Q: What does rev-vdW-DF2//r2SCAN+rVV10 give for the reaction O-[C3H9Si]* + SiH2I2 → O-SiH2I* + [C3H9Si]I at a full inhibitor layer of (dimethylamino)trimethylsilane (bound by SiMe3(NMe2) + H* → SiC3H9* + C2H7N; 2.8 per nm²), less one molecule per cell, on amorphous SiO2 surface bearing 4.1 OH groups per nm² (1.45 nm² supercell) (remark: not checked against measurements; one patch of a glass that a learned potential made; the slab has a lower form)?
A: The transition-state level, with the zero of energy at the separated reactants is 1.81 eV, the reaction barrier from the adsorbed state is 2.29 eV, the reaction energy from the separated reactants to the adsorbed products is -0.06 eV and the reaction energy including product desorption, relative to the separated reactants is 0.14 eV.

Q: What does r2SCAN+rVV10 give for the reaction [C6H13BO2]* + Ru(tmm)(CO)3 → [C6H13BO2]Ru(tmm)(CO)2* + CO (Ru(tmm)(CO)3 = tricarbonyl(trimethylenemethane)ruthenium) at a full inhibitor layer of pinacolborane (bound by HBpin → HBpin*; 2.2 per nm²) on bare TiN(100) (1.78 nm² cell) (remark: not checked against measurements; a structure isn't fully relaxed; from a constrained structure, not a true saddle; other bonds change too)?
A: The transition-state level, with the zero of energy at the separated reactants is 3.50 eV and the reaction barrier from the adsorbed state is 3.91 eV.

Task: estimate the rev-vdW-DF2//r2SCAN+rVV10 result for the reaction O-[C3H9Si]* + InCp → O-In* + [C3H9Si]C5H5 (InCp = (cyclopentadienyl)indium) at a full inhibitor layer of (dimethylamino)trimethylsilane (bound by SiMe3(NMe2) + H* → SiC3H9* + C2H7N; 2.7 per nm²), less one molecule per cell, on amorphous Al2O3 surface bearing 7.2 OH groups per nm² (1.11 nm² supercell) (remark: not checked against measurements; one patch of a glass that a learned potential made; the slab has a lower form).
Answer: transition-state level, with the zero of energy at the separated reactants 1.60 eV, reaction barrier from the adsorbed state 2.36 eV, reaction energy from the separated reactants to the adsorbed products 1.00 eV and reaction energy including product desorption, relative to the separated reactants 1.67 eV

Q: What does optB88-vdW//r2SCAN+rVV10 give for the reaction O-H* + HfCp(NMe2)3 → O-Hf(C5H5)(NMe2)2* + HNMe2 (HfCp(NMe2)3 = (cyclopentadienyl)tris(dimethylamido)hafnium) at a full inhibitor layer of octylphosphonic acid (bound by OctPO3H2 + OH* → PC8H17O3* + H* + H2O; 5.0 per nm²), less one molecule per cell, on amorphous HfO2 surface bearing 6.7 OH groups per nm² (1.19 nm² supercell) (remark: not checked against measurements; from a constrained structure, not a true saddle; one patch of a glass that a learned potential made; the reference layer relaxed to a lower form)?
A: The transition-state level, with the zero of energy at the separated reactants is 6.78 eV, the reaction barrier from the adsorbed state is 7.89 eV and the transition-state destabilization by the inhibitor (positive if raised), inhibited minus uninhibited surface at their respective best sites is 8.52 eV.

Task: estimate the RPBE//r2SCAN+rVV10 result for the reaction C6H5* + H2O → C6H6 + OH* at a full inhibitor layer of C6H6 (bound by C6H6 → C6H5* + ½ H2; 2.7 per nm²) on bare W(110) (1.48 nm² cell) (remark: r2SCAN+rVV10 missed its lab check on layers' densities and losses).
Answer: transition-state level, with the zero of energy at the separated reactants 0.60 eV, reaction energy from the separated reactants to the adsorbed products 0.06 eV, reaction energy including product desorption, relative to the separated reactants -0.93 eV and E_des of the gaseous product -0.98 eV

Task: estimate the optB88-vdW//r2SCAN+rVV10 result for the reaction Ru(EtCp)2 → C14H17Ru* + H* (by C-H scission, on the surface's metal atoms; Ru(EtCp)2 = bis(ethylcyclopentadienyl)ruthenium) at a full inhibitor layer of (dimethylamino)trimethylsilane (bound by SiMe3(NMe2) → SiC3H9* + C2H6N*; 1.1 per nm²) on Mo(110), with half a layer of O in threefold hollows (2×1) (1.82 nm² cell) (remark: not checked against measurements; an unconfirmed saddle; the inhibitors move aside, over an unknown barrier).
Answer: transition-state level, with the zero of energy at the separated reactants 0.38 eV, reaction barrier from the adsorbed state 1.47 eV and transition-state destabilization by the inhibitor (positive if raised), inhibited minus uninhibited surface at their respective best sites 0.76 eV

Task: estimate the HSE06-D3(BJ)//r2SCAN+rVV10 result for the reaction Si-H* + MoOCl4 → Si-(MoOCl4·H)* on dimerized Si(100)-(2×1) slab bearing one NH2 per dimer along one side of the row and one H per dimer along the other (1.18 nm² supercell) (remark: r2SCAN+rVV10 missed its lab check on barriers).
Answer: transition-state level, with the zero of energy at the separated reactants -0.61 eV

Task: estimate the optB88-vdW//r2SCAN+rVV10 result for the reaction [C6H6N]* + Ir(MeCp)(chd) → MeCp* + [C6H6N]Ir(chd) (Ir(MeCp)(chd) = (1,3-cyclohexadiene)(methylcyclopentadienyl)iridium) at a full inhibitor layer of aniline (bound by aniline → C6H6N* + ½ H2; 5.4 per nm²) on clean Cu(111) (1.48 nm² supercell) (remark: not checked against measurements; a surface atom is drawn up, over an unknown barrier; an inhibitor lifts off the surface, over an unknown barrier; from a constrained structure, not a true saddle).
Answer: transition-state level, with the zero of energy at the separated reactants 2.47 eV and reaction barrier from the adsorbed state 3.12 eV

Task: estimate the rev-vdW-DF2//r2SCAN+rVV10 result for the reaction MoCl5 → MoCl4* + Cl* at a full inhibitor layer of (dimethylamino)trimethylsilane (bound by SiMe3(NMe2) → SiC3H9* + C2H6N*; 1.1 per nm²), less one molecule per cell, on Ru(0001) surface covered by a quarter monolayer of oxygen on hcp sites in a (2×2) pattern (1.76 nm² supercell) (remark: not checked against measurements; an unconfirmed saddle; other bonds change too).
Answer: transition-state level, with the zero of energy at the separated reactants -3.58 eV, reaction barrier from the adsorbed state 0.34 eV and transition-state destabilization by the inhibitor (positive if raised), inhibited minus uninhibited surface at their respective best sites -0.10 eV

Task: estimate the optB88-vdW//r2SCAN+rVV10 result for the reaction O-H* + Hf(NMe2)4 → O-Hf(NMe2)3* + HNMe2 (Hf(NMe2)4 = tetrakis(dimethylamido)hafnium) at a full inhibitor layer of acetylacetone (enol) (bound by Hacac + OH* → C5H7O2* + H2O; 2.5 per nm²) on model Ru native oxide: disordered RuO2 overlayer on Ru(0001), 3.8 OH per nm² (1.57 nm² supercell) (remark: not checked against measurements; its electronic state is in doubt; one patch of a glass that a learned potential made).
Answer: transition-state level, with the zero of energy at the separated reactants -1.32 eV, reaction barrier from the adsorbed state 0.40 eV, transition-state destabilization by the inhibitor (positive if raised), inhibited minus uninhibited surface at their respective best sites 1.91 eV and reaction energy from the separated reactants to the adsorbed products -1.30 eV

Task: estimate the ωB97M-V//r2SCAN+rVV10 result for the reaction [C2H5S2]* + Ru(tmm)(CO)3 → [C2H5S2]Ru(tmm)(CO)2* + CO (Ru(tmm)(CO)3 = tricarbonyl(trimethylenemethane)ruthenium) at a full inhibitor layer of 1,2-ethanedithiol (bound by ethanedithiol + NH2* → C2H5S2* + NH3; 3.4 per nm²), less one molecule per cell, on a-Si3N4 with 4.3 NH2/nm² and 4.3 NH/nm² (1.16 nm² supercell) (remark: not checked against measurements; an unconfirmed saddle; its edge-sharing tetrahedra may be unusually reactive; one patch of a glass that a learned potential made; the reference layer relaxed to a lower form; the slab has a lower form).
Answer: transition-state level, with the zero of energy at the separated reactants 1.05 eV

Q: What does r2SCAN+rVV10 give for the reaction Ru(tmm)(CO)3 → Ru(tmm)(CO)2* + CO* (Ru(tmm)(CO)3 = tricarbonyl(trimethylenemethane)ruthenium) at a full inhibitor layer of butylphosphonic acid (bound by BuPO3H2 → PC4H10O3* + ½ H2; 5.4 per nm²), less one molecule per cell, on clean Co(0001) (1.47 nm² supercell) (remark: not checked against measurements; the inhibitors move aside, over an unknown barrier; the top may be a constrained point on the way into the layer)?
A: The transition-state level, with the zero of energy at the separated reactants is 3.70 eV and the transition-state destabilization by the inhibitor (positive if raised), inhibited minus uninhibited surface at their respective best sites is 6.37 eV.